At the r2SCAN meta-GGA level, VCrFeGa in #216 shows an orbital-resolved DOS at EF for V 3d (eV⁻¹ per V atom) of 0.62, an orbital-resolved DOS at EF for Cr 3d (eV⁻¹ per Cr atom) of 0.62, an orbital-resolved DOS at EF for Fe 3d (eV⁻¹ per Fe atom) of 0.95, an orbital-resolved DOS at EF for Ga 4s (eV⁻¹ per Ga atom) of 0.040 and an orbital-resolved DOS at EF for Ga 4p (eV⁻¹ per Ga atom) of 0.28.
At the r2SCAN meta-GGA level, UCu2Si2 in #139 shows an orbital-resolved DOS at EF for U 6d (eV⁻¹ per U atom) of 0.35, an orbital-resolved DOS at EF for U 5f (eV⁻¹ per U atom) of 1.36, an orbital-resolved DOS at EF for Cu 3d (eV⁻¹ per Cu atom) of 0.062 and an orbital-resolved DOS at EF for Si 3p (eV⁻¹ per Si atom) of 0.14.